First-principles data

1. Sc<sub>2</sub>Ti<sub>4</sub>C<sub>3</sub> [C2/m, monoclinic]: DFT-PBEsol bulk modulus K 117 GPa
2. CaPtNiGa2 [I-4m2]: SevenNet-l3i5 (machine-learned potential) (remark: doubtful: it relaxed to a cell whose proportions differ from the given one's by over 8%) bulk modulus K 81 GPa
3. Ta<sub>3</sub>Pd<sub>2</sub> [I4/mmm, tetragonal]: DFT-HSE06 bulk modulus K 211 GPa
4. ordered PbZnSe<sub>0.5</sub>S<sub>0.5</sub>Te [Pm, monoclinic]: DFT-PBEsol bulk modulus K 43 GPa
5. CsAgCdSe<sub>2</sub> [Cmme, orthorhombic]: SevenNet-0 (machine-learned potential) bulk modulus K 12 GPa
6. RhCuAl<sub>2</sub> [Fm-3m, cubic]: DFT-HSE06 bulk modulus K 167 GPa
7. VNi2 [Cmcm]: DFT-r2SCAN bulk modulus K 229 GPa
8. MoFe<sub>2</sub>ScN [P4/mmm, tetragonal]: DFT-PBEsol (remark: not the ground state) bulk modulus K 195 GPa
9. SnGe4 [R3m]: GFN1-xTB (tight binding) bulk modulus K 65 GPa
10. ordered Ga<sub>0.5</sub>Al<sub>0.5</sub>P<sub>0.25</sub>Sb<sub>0.75</sub> [Fmm2, orthorhombic]: DFT-PBEsol bulk modulus K 59 GPa
11. ordered GeS<sub>0.25</sub>Se<sub>0.5</sub>Te<sub>0.25</sub> [R3m, rhombohedral]: PET-MAD-S 1.6 (machine-learned potential) bulk modulus K 32 GPa
12. ordered Cd<sub>0.5</sub>Zn<sub>0.5</sub>Al<sub>1.5</sub>In<sub>0.5</sub>O<sub>4</sub> [Cm, monoclinic]: SevenNet-l3i5 (machine-learned potential) bulk modulus K 159 GPa
13. NaLiMgTe<sub>2</sub> [P3m1, trigonal]: PET-MAD-S 1.6 (machine-learned potential) bulk modulus K 23 GPa
14. BaAs<sub>2</sub>B<sub>2</sub>O<sub>7</sub> [R32, rhombohedral]: DFT-PBEsol bulk modulus K 92 GPa
15. MgLaAgP<sub>2</sub> [P3m1, trigonal]: DFT-r2SCAN bulk modulus K 77 GPa
16. ordered KGe<sub>0.5</sub>Sn<sub>0.5</sub>Bi [P3m1, trigonal]: HISS bulk modulus K 24 GPa
17. YCdInO4 [R3m]: MACE-MPA-0 (machine-learned potential) bulk modulus K 125 GPa
18. ScCoC<sub>2</sub> [Amm2, orthorhombic]: PET-OMAD-S (machine-learned potential) bulk modulus K 192 GPa
19. Ti4NbMo3C4 [R3m]: PET-MAD-S 1.6 (machine-learned potential) (remark: doubtful: the cell is unstable against strain in DFT) bulk modulus K 197 GPa
20. ordered Ba<sub>0.5</sub>Sr<sub>0.5</sub>Ga [P4/mmm, tetragonal]: PET-MAD-S 1.6 (machine-learned potential) bulk modulus K 32 GPa
21. In<sub>3</sub>P<sub>2</sub>As [Imm2, orthorhombic]: GFN1-xTB (tight binding) bulk modulus K 62 GPa
22. Cd2Hg2SeTe3 [R3m]: Stillinger-Weber (force field) bulk modulus K 45 GPa
23. HfNb<sub>3</sub>P<sub>2</sub> [I4mm, tetragonal]: PET-OMAD-S (machine-learned potential) bulk modulus K 182 GPa
24. SrMgRh<sub>2</sub>Ge<sub>2</sub> [P-3m1, trigonal]: DFT-PBEsol bulk modulus K 82 GPa
25. NbIr<sub>5</sub>Al<sub>4</sub> [P4/mmm, tetragonal]: DFT-PBEsol bulk modulus K 256 GPa
26. Mg<sub>2</sub>ZrPt<sub>3</sub> [P4/mmm, tetragonal]: MACE-MPA-0 (machine-learned potential) bulk modulus K 111 GPa
27. ordered YSc<sub>0.5</sub>In<sub>0.5</sub>N<sub>2</sub> [P4/mmm, tetragonal]: DFT (LDA) bulk modulus K 192 GPa
28. Zn<sub>2</sub>Sn [Fm-3m, cubic]: DFT-HSE06 bulk modulus K 53 GPa
29. NbIr<sub>2</sub>Cu [P4/mmm, tetragonal]: DFT-HSE06 bulk modulus K 279 GPa
30. Mg<sub>5</sub>HgO<sub>6</sub> [P4/mmm, tetragonal]: MACE-MPA-0 (machine-learned potential) bulk modulus K 119 GPa
31. Zr<sub>3</sub>IrCoNiAl<sub>3</sub> [P-6, hexagonal]: DFT-PBEsol bulk modulus K 161 GPa
32. Ba6MgZnO8 [R32]: DFT-PBEsol bulk modulus K 78 GPa